Calculated properties

crystal  symmetry  case  functional  remark  result  experiment
Mg7SeSTe5  Cm  -  PET-MAD-S 1.6 (machine-learned potential)  without LO-TO splitting  maximum zone-center phonon frequency (no LO-TO splitting) 330 cm^-1  -
Ni  I4/mmm  at 2 GPa  DFT-r2SCAN  -  net magnetization 0.63 μ_B/atom  Ni (Fm-3m) at ambient pressure: saturation moment per atom = 0.6 μB (bulk value)
Zn₂Hg₃MgS₆  P3m1, No. 156  constrained to the CdHg₃Zn₂S₆ lattice  DFT-PBE  -  calculated Eg (direct) 0.316 eV  -
Pd₃Li₂SC₈  R3̄m, No. 166  -  MACE-MPA-0 (machine-learned potential)  doubtful: it relaxed to a cell whose proportions differ from the given one's by over 8%  volume 15.2 Å^3/atom  -
Pd4Se3S5  R3  +3% biaxial strain in the (10-10) plane, other dimensions held  DFT-r2SCAN  doubtful  strain energy 19.48 meV per atom  -
FeMn₄Hf₉  P6₃/mmc, No. 194  -  DFT-PBE  -  unit-cell parameter a 8.382 angstrom; unit cell dimension c 8.168 angstrom  -
WTaSe₃Te  P3m1, No. 156  under uniaxial strain of -1% in the [11̄00] direction  rev-vdW-DF2  -  near-Fermi-level density of states (DOS, window half-width ≈ 0.2 eV) 0.634 states/eV per atom; strain energy 1.027 meV per atom; uniaxial stress (+ tensile, − compressive) -1.230 GPa  -
PbZr₂O₃  P6̄m2, No. 187  under 9 GPa pressure  DFT (LDA)  -  near-Fermi-level density of states (DOS, window half-width ≈ 0.2 eV) 0.450 states/eV per atom  -
Ru₃NbTa₂  P4/mmm, No. 123  -  DFT-r2SCAN  -  near-Fermi-level density of states (DOS, window half-width ≈ 0.2 eV) 0.659 states/eV per atom  -
Rh₃Si₂  P3̄m1, No. 164  -1.5% equibiaxial strain in (101̄0)  DFT-PBE  -  near-Fermi-level density of states (DOS, window half-width ≈ 0.2 eV) 0.235 states/eV per atom  -
NiFe₅  P6̄m2, No. 187  -  DFT-r2SCAN  not the ground state  net magnetization 2.30 μ_B/atom  -
Sn₂ScKO₆  Amm2, No. 38  -  DFT-PBE  -  formation energy per atom -1.93 eV atom⁻¹  -